DFT results

| formula | system | method | remark | result |
|---|---|---|---|---|
| Cr$_3$C$_2$(001)/cubic PbTiO$_3$(100) | - | r2SCAN+rVV10 with HSE06 band edges | this method failed a lab check: a barrier's change between two metals on one substrate | n-type Schottky barrier 0.25 eV; p-type Schottky barrier 2.45 eV |
| PtSb(10$\bar{1}$1)/CoF$_2$(110) | - | r2SCAN+rVV10 with HSE06 band edges | this method failed a lab check: a barrier's change between two metals on one substrate | n-type Schottky barrier 3.04 eV; p-type Schottky barrier 1.93 eV |
| Zr$_5$Si$_3$/Si(001) metal-semiconductor junction, with segregated As | - | r2SCAN with HSE06 band edges | this method failed its lab check | n-type Schottky barrier 0.28 eV; p-type Schottky barrier 0.84 eV |
| MgAu(110)/CrN(100) | - | r2SCAN+rVV10 with HSE06 band edges | this method failed a lab check: a barrier's change between two metals on one substrate | n-type Schottky barrier 0.63 eV; p-type Schottky barrier 0.98 eV |
| TiSi$_2$/Si(001) metal-semiconductor junction, with segregated W | - | r2SCAN with HSE06 band edges | this method failed its lab check | n-type Schottky barrier 0.46 eV; p-type Schottky barrier 0.66 eV |
| Pm-3n Nb3Te(111) on Fm-3m HfO2(111) | - | r2SCAN+rVV10 with HSE06 band edges | this method failed a lab check: a barrier's change between two metals on one substrate | n-type Schottky barrier 1.21 eV; p-type Schottky barrier 4.22 eV |
| Cu$_2$GeTe$_3$(010)/TeO$_2$(101) | - | r2SCAN+rVV10 with HSE06 band edges | this method failed a lab check: a barrier's change between two metals on one substrate | n-type Schottky barrier 1.53 eV; p-type Schottky barrier 2.59 eV |
| Pt$_5$Ga$_3$/SiGe(001) metal-semiconductor junction | - | r2SCAN with HSE06 band edges | this method failed its lab check | n-type Schottky barrier 0.83 eV; p-type Schottky barrier 0.20 eV |
| NbNi$_3$/3C-SiC(001) metal-semiconductor junction | - | r2SCAN with HSE06 band edges | this method failed its lab check | n-type Schottky barrier 0.90 eV; p-type Schottky barrier 1.32 eV |
| YPt$_2$(100)/Sr$_2$ZnN$_2$(001) | - | r2SCAN+rVV10 with HSE06 band edges | this method failed a lab check: a barrier's change between two metals on one substrate | n-type Schottky barrier 0.35 eV; p-type Schottky barrier 1.27 eV |
| FeCo(110)/YScO$_3$(001) | - | r2SCAN+rVV10 with HSE06 band edges | this method failed a lab check: a barrier's change between two metals on one substrate | n-type Schottky barrier 3.11 eV; p-type Schottky barrier 3.19 eV |
| H as an interstitial at the interface of C49-TiSi2(010) on Si0.5Ge0.5(001) | 1.62×10¹⁴ per cm² | HSE06 | an idealized interface; the same calculation in r2SCAN failed its lab check | electron Schottky barrier height 0.57 eV; barrier height for hole injection from the contact 0.36 eV |
| TaB$_2$(10$\bar{1}$1)/CuGaTe$_2$(110) | - | r2SCAN+rVV10 with HSE06 band edges | this method failed a lab check: a barrier's change between two metals on one substrate | n-type Schottky barrier 0.65 eV; p-type Schottky barrier 0.55 eV |
| P6/mmm YGa2(10-11) on Cm ScAl3N4(010) [wurtzite (11-20)] | - | r2SCAN+rVV10 with HSE06 band edges | this method failed a lab check: a barrier's change between two metals on one substrate | n-type Schottky barrier 2.09 eV; p-type Schottky barrier 2.95 eV |
| PdCoO$_2$(01$\bar{1}$2)/Y$_2$GeO$_5$(10$\bar{1}$) | - | r2SCAN+rVV10 with HSE06 band edges | this method failed a lab check: a barrier's change between two metals on one substrate | n-type Schottky barrier 2.52 eV; p-type Schottky barrier 3.35 eV |
| Ag(111)/LaScO$_3$(100) interface | - | r2SCAN+rVV10 with HSE06 band edges | - | n-type Schottky barrier 2.45 eV |
| HoS(100)/CuBS$_2$(110) | - | r2SCAN+rVV10 with HSE06 band edges | this method failed a lab check: a barrier's change between two metals on one substrate; 4f levels left out | n-type Schottky barrier 1.11 eV; p-type Schottky barrier 1.62 eV |
| Ir(001)/Y$_2$O$_3$(110) interface | - | r2SCAN+rVV10 with HSE06 band edges | - | n-type Schottky barrier 2.57 eV |
| Cu2As on Ge(110) | - | r2SCAN with HSE06 band edges | this method failed its lab check | n-type Schottky barrier 0.62 eV; p-type Schottky barrier 0.03 eV |
| RuGa on O-terminated diamond(001) | - | r2SCAN with HSE06 band edges | this method failed its lab check | n-type Schottky barrier 2.92 eV; p-type Schottky barrier 2.38 eV |
| ZrAs/ZnO(0001) metal-semiconductor junction | - | r2SCAN with HSE06 band edges | this method failed its lab check | n-type Schottky barrier -0.24 eV; p-type Schottky barrier 2.74 eV |
| Fm-3m ZrN(100) on R-3m YOF(0001) | - | r2SCAN+rVV10 with HSE06 band edges | this method failed a lab check: a barrier's change between two metals on one substrate | n-type Schottky barrier 1.00 eV; p-type Schottky barrier 5.66 eV |
| YSe(100)/CrN(100) | - | r2SCAN+rVV10 with HSE06 band edges | this method failed a lab check: a barrier's change between two metals on one substrate | n-type Schottky barrier 0.48 eV; p-type Schottky barrier 1.13 eV |
| TiAl(110)/Sr$_3$Sn$_2$O$_7$(100) | - | r2SCAN+rVV10 with HSE06 band edges | this method failed a lab check: a barrier's change between two metals on one substrate | n-type Schottky barrier -0.20 eV; p-type Schottky barrier 4.33 eV |